DFT results

Compound & Space group & Method & Result \\
\hline
C$_6$H$_6$CdN$_8$O$_4$ & C2/c, monoclinic & r2SCAN+rVV10 & average Bader volume of Cd 14.7 Å3; average Bader volume of C 7.2 Å3; average Bader volume of O 16.4 Å3; average Bader volume of N 12.3 Å3; average Bader volume of H 5.0 Å3 \\
Nb$_6$FeNi & I4/mmm, tetragonal & r²SCAN & average Bader volume of Nb 16.6 Å3; average Bader volume of Fe 15.3 Å3; average Bader volume of Ni 15.7 Å3 \\
Y$_3$ScRh$_4$ & P4/mmm, tetragonal & r²SCAN & average Bader volume of Y 14.4 Å3; average Bader volume of Sc 10.5 Å3; average Bader volume of Rh 24.7 Å3 \\
Sr$_2$Rh$_4$PdSn$_3$ & P-4m2, tetragonal & r²SCAN & average Bader volume of Sr 18.5 Å3; average Bader volume of Rh 22.8 Å3; average Bader volume of Pd 20.8 Å3; average Bader volume of Sn 21.8 Å3 \\
Cu$_3$Nb$_2$O$_8$ & P-1, triclinic & r²SCAN & average Bader volume of Cu 9.7 Å3; average Bader volume of Nb 9.4 Å3; average Bader volume of O 12.7 Å3 \\
TlAgSnF6 & P312 & r²SCAN & average Bader volume of Tl 32.4 Å3; average Bader volume of Ag 21.7 Å3; average Bader volume of Sn 9.4 Å3; average Bader volume of F 17.0 Å3 \\
Ca$_2$Mg$_5$Ag$_5$ & Pmmm, orthorhombic & r²SCAN & average Bader volume of Ca 16.5 Å3; average Bader volume of Mg 10.4 Å3; average Bader volume of Ag 36.5 Å3 \\
La$_2$CrTaN$_5$ & P2$_1$, monoclinic & r²SCAN & average Bader volume of La 18.0 Å3; average Bader volume of Cr 8.4 Å3; average Bader volume of Ta 10.5 Å3; average Bader volume of N 13.8 Å3 \\
MgGaON & Pca21 & r²SCAN & average Bader volume of Mg 5.1 Å3; average Bader volume of Ga 9.3 Å3; average Bader volume of O 16.9 Å3; average Bader volume of N 15.5 Å3 \\
Ca$_4$Cu$_3$Ge & Pmm2, orthorhombic & r²SCAN & average Bader volume of Ca 16.3 Å3; average Bader volume of Cu 30.9 Å3; average Bader volume of Ge 35.2 Å3 \\
MoCr$_2$Rh$_5$ & I4/mmm, tetragonal & r²SCAN & average Bader volume of Mo 13.8 Å3; average Bader volume of Cr 9.9 Å3; average Bader volume of Rh 15.3 Å3 \\
beta-Sb$_2$Te$_3$ & - & r2SCAN+rVV10 & average Bader volume of Sb 27.6 Å3; average Bader volume of Te 34.5 Å3 \\
NiZrF$_6$ & Fm-3m, cubic & r2SCAN+U & average Bader volume of Ni 8.7 Å3; average Bader volume of Zr 9.9 Å3; average Bader volume of F 16.1 Å3 \\
CoNb4C2S4 & P2/m & r²SCAN & average Bader volume of Co 10.2 Å3; average Bader volume of Nb 11.7 Å3; average Bader volume of C 12.0 Å3; average Bader volume of S 20.1 Å3 \\
C$_5$H$_3$N$_3$O$_2$ & P2$_1$/c, monoclinic & r2SCAN+rVV10 & average Bader volume of C 7.2 Å3; average Bader volume of H 3.3 Å3; average Bader volume of O 17.5 Å3; average Bader volume of N 15.9 Å3 \\
Mg$_2$RhPd & P4/mmm, tetragonal & r²SCAN & average Bader volume of Mg 5.3 Å3; average Bader volume of Rh 25.6 Å3; average Bader volume of Pd 24.3 Å3 \\